Compound  Space group  System  Method  Remark  Result
HfW<sub>2</sub>TiO<sub>8</sub>  #44  nitrogen replacing oxygen (N<sub>O</sub>) (site 1 of 4), 3.12% N-doped  HSE  doubtful: a missing or small moment may come from starting with too little spin, or none  mean density of states in a window of roughly ±0.4 eV centred on E<sub>F</sub> 0.171 states/eV per atom
Mg<sub>2</sub>RuH<sub>6</sub>  #225  (111) face, 11.4 Å slab  GGA-PBEsol  -  EA 2.33 eV
Rb<sub>7</sub>Au<sub>5</sub>O<sub>2</sub>  #71  neutral vacancy on the oxygen sublattice (V<sub>O</sub>), simulation box of 28 atoms  r²SCANh  doubtful: a label or description may not fit the structure that was computed  computed max. energy gap near E<sub>F</sub> 0.484 eV; computed gap between the highest occupied and lowest unoccupied levels 0.484 eV
Cu<sub>2</sub>Al<sub>2</sub>S<sub>3</sub>Te  #5  -  HSE  -  computed energy gap 2.45 eV
V<sub>2</sub>Pd<sub>9</sub>Al  #123  -  GGA-PBEsol  -  mean density of states in a window of roughly ±0.4 eV centred on E<sub>F</sub> 0.813 states/eV per atom; spin polarization near E<sub>F</sub> 50.85 %; largest on-site spin moment 0.814 Bohr magnetons
Mo<sub>3</sub>Zn  #223  cadmium replacing zinc (Cd<sub>Zn</sub>), substituted fraction x = 1/8  optB88-vdW  doubtful: it includes the strain energy of another functional's geometry  substitutional energy 1.29 eV
Lu2Ge2O7  C2/m  neutral Lu vacancy, 33-atom cell, from the pure elements  DFT-LDA  doubtful: it includes the strain energy of another functional's geometry  formation energy E<sub>f</sub> 15.33 eV
CuHgCo2S4  P2/m  -  BEEF-vdW  -  mean density of states in a window of roughly ±0.4 eV centred on E<sub>F</sub> 0.421 states/eV per atom
AgBiW<sub>2</sub>O<sub>8</sub>  #12  neutral tungsten self-interstitial (W<sub>i</sub>), 24-atom cell, μ<sub>i</sub> = μ<sub>i</sub>(pure element)  HSE  doubtful: it includes the strain energy of another functional's geometry  formation energy E<sub>f</sub> 4.63 eV
Ca<sub>2</sub>Pt<sub>3</sub>InGa<sub>4</sub>  #115  neutral platinum on the gallium site (Pt<sub>Ga</sub>) (site 1 of 3), simulation box of 30 atoms  HLE17  -  mean density of states in a window of roughly ±0.4 eV centred on E<sub>F</sub> 0.433 states/eV per atom
MgZrPtAg  F-43m  Ti substituting for Zr, 1 in 8  r²SCAN  -  lattice parameter along the a axis 6.576 Å; mean distance between the dopant and its 8 nearest neighbours 2.754 Å; per-atom volume change ΔV/V<sub>0</sub> -1.147 %
In<sub>4</sub>Ga<sub>3</sub>P<sub>7</sub>  #160  arsenic replacing phosphorus (As<sub>P</sub>) (site 7 of 7), substituted fraction x = 1/21  HSE  -  substitutional energy 0.09 eV
CoPt<sub>5</sub>  #189  (10-10) face, 16.4 Å slab  HISS  -  mean density of states in a window of roughly ±0.2 eV centred on E<sub>F</sub> 0.389 states/eV per atom; spin polarization near E<sub>F</sub> -41.87 %; largest on-site spin moment 2.623 Bohr magnetons
La<sub>8</sub>Ga<sub>2</sub>Si  #2  -  r²SCAN+SOC  -  mean density of states in a window of roughly ±0.4 eV centred on E<sub>F</sub> 0.991 states/eV per atom
Ti<sub>3</sub>Ta<sub>3</sub>C<sub>4</sub>Si<sub>2</sub>  #164  neutral carbon self-interstitial (C<sub>i</sub>), simulation box of 48 atoms  optB88-vdW  -  mean density of states in a window of roughly ±0.4 eV centred on E<sub>F</sub> 0.330 states/eV per atom
Zr<sub>4</sub>N<sub>4</sub>At<sub>3</sub>I  #42  -  rev-vdW-DF2  -  computed energy gap 0.81 eV